First-principles data

1. In3Cd2ZnV (C2/m): SevenNet-l3i5 (machine-learned potential) (remark: without LO-TO splitting) highest zone-center phonon 171 cm⁻¹
2. Mo4InAlC2 (P-6m2): PET-OMat-S (machine-learned potential) (remark: without LO-TO splitting) highest zone-center phonon 586 cm⁻¹
3. GdCuAl4Ge2 (R-3m): PET-OMat-S (machine-learned potential) (remark: without LO-TO splitting) highest zone-center phonon 291 cm⁻¹
4. Ga4B3As7 (R3): MACE-MPA-0 (machine-learned potential) (remark: without LO-TO splitting) highest zone-center phonon 382 cm⁻¹